DFT results

According to BEEF-vdW, HgZn2Se3 (space group Cc) has a computed band gap of 0.30 eV.
According to HSE06+BSE, SrGeNb₂O₈ (space group C2/m) (-1% biaxial strain in the (001) plane) has a binding energy of the lowest direct exciton of 1.191 eV, an energy of the lowest bright exciton of 4.733 eV and a refractive index at 589 nm with excitons of 1.923.
According to MACE-MPA-0 (machine-learned potential), In2Ga3N3Sb2 (space group R3m) has a volume of 18.8 Å³ per atom.
At the GGA-PBEsol level, intermetallic Zr₄Zn₃In (space group P4/mmm) shows a density of 7.516 g/cm³, a mean distance to the nearest neighbour of 2.908 Å, a lattice constant a of 4.341 Å, a lattice constant c of 7.922 Å and a mean distance from the Zn site to its 12 nearest neighbours of 2.969 Å.
At the DFT-LDA level, Cu₂HgTiTe₄ (copper mercury titanium telluride) (space group I-42m) (remark: without LO-TO splitting) shows a highest zone-center phonon frequency of 292 cm⁻¹.
According to r²SCAN, Cs2SiCl4Br2 (space group I4/mmm) has a mean electron effective mass of 0.62 electron masses.
At the r²SCAN level, Cs3Cl2I (space group P-3m1) shows a lowest optical phonon at the zone centre (negative if imaginary) of 37.75 cm⁻¹.
At the GGA-PBEsol level, Rh2CdIn3 (space group Fmmm) shows a density of states within about 0.2 eV of the Fermi level of 0.477 states/eV per atom.
At the HSE level, NiPbF₆ (nickel lead fluoride) (space group R-3) shows a net magnetic moment of 0.25 μB per atom.
At the r²SCAN level, NbTi₃Sb₂P₂ (space group P3m1) shows a lattice constant a of 3.658 Å, a lattice constant c of 12.56 Å, a density of 6.184 g/cm³, a mean distance to the nearest neighbour of 2.542 Å, a shortest distance from P to its first shell of neighbours of 2.428 Å and a longest distance from P to its first shell of neighbours of 2.481 Å.
At the SOGGA11 level, In₃Al₂As₂Sb₃ (space group R3m) shows a formation energy of -0.11 eV per atom.
According to GGA-PBEsol, intermetallic TaPdCu (space group P-6m2) has a bulk modulus of 215 GPa.